## amorphous HfO2 with 6.7 OH per nm², reaction Ge2H6 → GeH3* + GeH3*, 1.19 nm² cell, gas at 10 Pa
transition-state theory on rev-vdW-DF2//r²SCAN+rVV10 results
remark: this method missed its lab check on sticking probabilities; a lower path may exist; one patch of a glass that a learned potential made; the product can fall back, so it assumes a further step that takes 1 s; with estimated vibrations
common logarithm of the net per-site reaction rate in s⁻¹ at 150 °C, competition from other reactions ignored: -15.1
common logarithm of the net per-site reaction rate in s⁻¹ at 250 °C, competition from other reactions ignored: -14.7
common logarithm of the net per-site reaction rate in s⁻¹ at 350 °C, competition from other reactions ignored: -14.5
common logarithm of the net per-site reaction rate in s⁻¹ at 450 °C, competition from other reactions ignored: -14.3